Q: What does PBEsol on HSE06 geometries give for the complex formed by a copper interstitial and tin substituting for silicon (Cu_i–Sn_Si) in alpha-quartz silicon dioxide (space group P3221) (charge +2, spin 1/2, about C1 symmetry, nucleus: O with 1 Si at 1.67 Å, 1 Cu at 1.87 Å and 1 Sn at 2.00 Å, 1.87 Å from the atom with the most spin)?
A: The Fermi contact hyperfine coupling a_iso of ¹⁷O is -26.4 MHz, the electron–nuclear dipolar coupling constant T for ¹⁷O (A∥ = A_iso + 2T) is -15.0 MHz, the electric quadrupole interaction constant eQV_zz/h of O-17 is 5.67 MHz and the spin density integrated over the atom's Voronoi cell is 0.088 electrons.

Q: What does HISS give for an oxygen–indium divacancy (VO–VIn) in cubic indium sesquioxide (In site type: 6 × O at mean 2.19 Å, spin polarization 2 μB at q = +3 and 1 μB at q = +2) (remark: the same atoms are lower as another defect; the host also self-traps holes; such values missed their lab check)?
A: The E_opt (vertical), hole photoionization to the valence band from charge +3 is 2.12 eV.

Task: estimate the DD-RSH-CAM result for strontium substituting for aluminum (SrAl) in ordered AlSb0.75As0.25 (space group P-43m) (chemically ordered alloy).
Answer: minimum Sr–As interatomic distance in charge state 0 2.87 Å, Sr off-site displacement, q = 0 0.83 Å, minimum Sr–As interatomic distance in charge state -1 2.91 Å and Sr off-site displacement, q = -1 0.69 Å

Task: estimate the r2SCAN + one-dimensional multiphonon theory with HSE06 coupling result for interstitial O next to interstitial O in InGaZnO4 (space group P2/m) (with its cations ordered, net spin 1 μB at charge +1 and 0 μB at charge 0) (remark: one charge is never the lowest (negative U); the pair isn't bound at some charges; one vibration describes it poorly; one charge would lose its carrier to a band; other routes probably dominate; such values missed their lab check badly, and real capture can be far faster).
Answer: electron trapping cross-section at room temperature, direct multiphonon mechanism, trap charge +1 before capture 9.9e-18 cm²

Task: estimate the ωB97M-V/SMD//B3LYP-D4 result for the second TS in the H3O⁺-mediated acidic hydrolysis of the Si-N linkage of SiF3-NHBH2, a SiBN cluster, in water (3 further explicit waters, etchant at 1 mol/L, associative path; at this point: Si-O forms).
Answer: Wiberg bond order (WBO) of the silicon–nitrogen bond to the leaving group 0.69, partial charge on the central Si from IAO population analysis 2.00 e, IAO partial charge of the leaving nitrogen atom -0.97 e and Wiberg index of the developing Si···O bond 0.05

Task: estimate the RPBE result for diffusion of the pair of substitutional Ta and a vacancy on Al sites in bulk CsCl-type IrAl (remark: not checked against measurements).
Answer: migration barrier E_m 3.91 eV

Task: estimate the rev-vdW-DF2 result for the elementary step Rh(CH2CHCH2)(CO)2* → Rh(CO)2* + CH2CHCH2* on Rh(211) at an O precoverage of 7.5 nm⁻² (supercell area of 1.07 nm²) (remark: the layer rearranges into a higher form than its reference, and a lower one may exist).
Answer: Rh–C distance in the transition state, breaking bond 2.43 Å, abs(ν_imag) at the TS, rigid slab 94 cm⁻¹, net adsorbate charge at the transition state from Bader analysis 0.08 e and ΔZPE‡ (forward) -0.02 eV

Task: estimate the PBEsol result for In2SSe2 quintuple layer of α-In2Se3 type (Se-In-S-In-Se from the top) (relaxed from a polar starting structure with the fourfold-coordinated metal at the bottom and the sixfold-coordinated one on top) (remark: not checked against measurements).
Answer: VBM relative to the vacuum level above -6.398 eV and E_CBM − E_vac (top side) -5.520 eV

Task: estimate the r2SCAN+rVV10 result for SiMe3(NHSiMe3) adsorbed on amorphous HfO2 with 6.7 F per nm² (intact molecule, surface coverage 0.84 nm^-2) (remark: one small patch, and a learned potential made the glass; the surface is metastable, as it has a lower form).
Answer: net Bader charge of the adsorbate 0.15 e and adsorption-induced vacuum level shift -0.88 eV

Q: What does r2SCAN ΔSCF on r2SCAN+rVV10 geometries give for a Si atom (in C8H21N2Si; bonded to H and 2 N, and to N of the surface) of reacted SiH2(NEt2)2 (split into C8H21N2Si (on N and Si) and H (on Si)) on bare β-Si3N4 (0001) surface (surface coverage 0.67 nm⁻²) (remark: not checked against measurements; the surface is metastable, as it has a lower form; other products may be lower)?
A: The Si 2p3/2 core-level shift (CLS) vs. gas-phase BDEAS Si bonded to 2 H and 2 N is 1.41 eV, the initial-state part of the Si 2p3/2 shift (relative to Si bonded to 2 H and 2 N in gaseous SiH2(NEt2)2) is 2.67 eV and the final-state (screening) part of the Si 2p3/2 shift (relative to Si bonded to 2 H and 2 N in gaseous SiH2(NEt2)2) is -1.26 eV.

Task: estimate the r2SCAN+rVV10 result for the reaction GeH3SiH3(g) → GeH2SiH3* + H* (dissociative adsorption) at the two atoms of one dimer (bare Si and bare Si) on otherwise Cl-covered Si(001)-2×1 (2.36 nm² cell).
Answer: Δμ_⊥ per cell (TS minus unreacted surface, positive toward vacuum) 0.51 e Å, transition-state Hirshfeld charge of the reacting germanium atom 0.28 e, transition-state Hirshfeld charge of the reacting hydrogen atom -0.06 e and change in the cell's outward dipole with the products adsorbed, from the surface before the step 0.17 e Å

Q: What does HSE06 give for interstitial platinum diffusion in α-quartz germanium oxide (path: the lowest for long-range travel along one line, charge +2) (remark: a rival form or path lies close; not checked against measurements)?
A: The activation volume for migration (positive when the barrier increases with pressure) is 12.4 Å^3, the dE_m/dε for in-plane biaxial strain, (001) plane (ε > 0 in tension) is -51 meV/%, the minimum strain derivative of the migration barrier over orientations, uniaxial stress along [100] (tensile strain positive) is -29 meV/% and the highest change in migration barrier per unit tensile strain over all orientations, uniaxial stress along [100] is 0 meV/%.